We ran r²SCAN with HSE06 band edges on a vacancy on the gallium sublattice in AgCd2GaS4 (I-42m, No. 121) (remark: further charges may be stable) and found that its unpaired electron count at charge -3 is 0.00.

When interstitial molybdenum in 3R-MoTe2 is calculated with r²SCAN+rVV10 with HSE06 band edges (remark: further charges may be stable), the unpaired electron count at charge +2 is 0.00, the unpaired electron count at charge +1 is 1 and the unpaired electron count at charge 0 is 0.00.

We ran r²SCAN with HSE06 band edges on Ga vacancy in GaPSeS3 (P1) (remark: further charges may be stable) and found that its unpaired electron count at charge +3 is 0.00, its unpaired electron count at charge +1 is 0.00, its unpaired electron count at charge -1 is 0.00, its unpaired electron count at charge -2 is 1 and its unpaired electron count at charge -3 is 0.00.

We ran r²SCAN with HSE06 band edges on a zinc antisite on the aluminum site in CuZn2AlS4 (I-42m, No. 121) (remark: further charges may be stable) and found that its unpaired electron count at charge 0 is 1 and its unpaired electron count at charge -1 is 0.00.

When N vacancy in Mg2VN3 (Cmc21) (site 8b at 0.15 0.18 0.58) is calculated with r²SCAN with HSE06 band edges (remark: further charges may be stable), the unpaired electron count at charge +2 is 1, the unpaired electron count at charge +1 is 0.00 and the unpaired electron count at charge 0 is 1.

When a nitrogen substitutional on selenium in rhombohedral InSe (3a position with (x, y, z) = (0, 0, 0.28)) is calculated with r²SCAN+rVV10 with HSE06 band edges, the unpaired electron count at charge 0 is 1 and the unpaired electron count at charge -1 is 0.00.

When hydrogen in an interstitial position in Bi14Mo5O36 (C2, No. 5) is calculated with r²SCAN with HSE06 band edges (remark: further charges may be stable), the unpaired electron count at charge +1 is 0.00, the unpaired electron count at charge 0 is 1 and the unpaired electron count at charge -1 is 0.00.

When a lithium substitutional on calcium in CaSi(BO3)2 (R-3, No. 148) is calculated with r²SCAN with HSE06 band edges (remark: further charges may be stable), the unpaired electron count at charge 0 is 1 and the unpaired electron count at charge -1 is 0.00.